[DFT (r2SCAN)] Sr₂IrPt₃In₄ (P-4m2), on the lattice of Sr2IrPt3Al4: calculated energy gap = 0.00 eV
[HISS] SrMnGe (P4/nmm): calculated energy gap = 0.00 eV
[hybrid DFT (HSE06)] BaNa₂GeSSe₃ (Cmc2₁): calculated energy gap = 2.83 eV
[DFT (r2SCAN)] CrNi₂Al₃ (P4/mmm), +2% biaxial strain in the (001) plane (remark: not the ground state): calculated energy gap = 0.00 eV